Al3PAsSb(010) surface (Cm), film thickness 4.1 Å / PBEsol / electron affinity 3.82 eV
MoO3, substitutional phosphorus impurity at the oxygen site (site 1 of 3) in a sheet, with 8.33% phosphorus / HSEsol (remark: doubtful) / electron affinity 6.65 eV
AlNbO4(010) surface (Pbcn), film thickness 11.3 Å / PBEsol / electron affinity 4.09 eV
CdZnSeTe(11-20) surface (R3m), film thickness 6.3 Å / LDA / electron affinity 4.04 eV
In2PSb(11-20) surface (R3m), film thickness 6.6 Å / PBEsol / electron affinity 4.60 eV
HfSSe, neutral selenium antisite on the sulfur site in a sheet, 36 atoms per supercell / HSE06 / electron affinity 4.95 eV
TlGaSSe, 2D sheet / PBE (remark: doubtful) / electron affinity 4.83 eV
SiGe (R-3m), (10-10) surface, 6.9 Å film, hydrogen-capped / HSE06@PBE / electron affinity 3.09 eV
Cd2PCl(11-20) surface (P3m1), film thickness 4.3 Å / PBEsol / electron affinity 3.77 eV
NaBiS2(100) surface (Fdd2), film thickness 4.1 Å / PBE / electron affinity 2.79 eV
monoclinic Cu2GeS3(010) surface, film thickness 5.7 Å / r2SCAN+D3(BJ)-ATM / electron affinity 5.28 eV
In6Se5S, 2D sheet / LAK (remark: doubtful) / electron affinity 3.88 eV
In2PAs(11-20) surface (R3m), film thickness 6.4 Å / r2SCAN / electron affinity 4.42 eV
SrCu2S2 (I4/mmm), (100) surface, 11.2 Å film / r2SCAN0 / electron affinity 2.84 eV
PdSeS (P212121), (010) surface, 5.8 Å film / PBEsol / electron affinity 4.65 eV
WMoS4, neutral W-on-Mo antisite in a sheet, 36-atom cell / BLYP / electron affinity 3.89 eV
argutite (GeO2), (001) face, film thickness 5.8 Å / LDA / electron affinity 6.05 eV
ScGaN2(11-20) surface (P3m1), film thickness 8.4 Å / LDA / electron affinity 2.86 eV
Al3Sb2P(110) surface (Cmc21), film thickness 12.5 Å / SCAN / electron affinity 3.89 eV
Mg2HgZnO4(010) surface (Amm2), film thickness 12.0 Å / PBE / electron affinity 5.02 eV
quartz (SiO2) (P3121), (0001) face, film thickness 7.4 Å / PBE / electron affinity 4.91 eV [expt.: SiO2 (phase not stated): electron affinity 0.9 eV]
Rh2S3(0001) surface (R-3c), film thickness 5.3 Å / HSEsol (remark: doubtful: the step to a band edge, which was taken from another method's bands, may not hold here) / electron affinity 4.98 eV
Ga4AlPAs4 (I-4m2), (100) surface, 6.0 Å film / PBEsol / electron affinity 4.98 eV
Ba2S3(110) surface (I41md), film thickness 6.2 Å / HSE06 / electron affinity 1.85 eV
zinc blende CuCl(110) surface (F-43m), film thickness 3.8 Å / PBEsol / electron affinity 3.29 eV
InAlPSb(11-20) surface (R3m), film thickness 4.3 Å / PBEsol / electron affinity 3.75 eV
InAlPAs(11-20) surface (P3m1), film thickness 8.2 Å / WC / electron affinity 3.81 eV
Bi4SSe3Te2 (C2/m), 2D sheet, 1-layer slab / PBE0@PBE / electron affinity 4.32 eV
SnO (Pmn21), 2D sheet, N = 3 layers / PBE+D3 / electron affinity 3.16 eV [expt.: SnO (P4/nmm): electron affinity 3.8 eV (printed film about 4 nm thick, UPS)]
GeSb2Te4, 2D sheet / r2SCAN (remark: doubtful) / electron affinity 4.06 eV
rock salt MgS(001) surface (Fm-3m), film thickness 7.8 Å / SCAN / electron affinity 2.39 eV
ZnSe, (11-20) film, about 8 Å thick / LDA / electron affinity 4.03 eV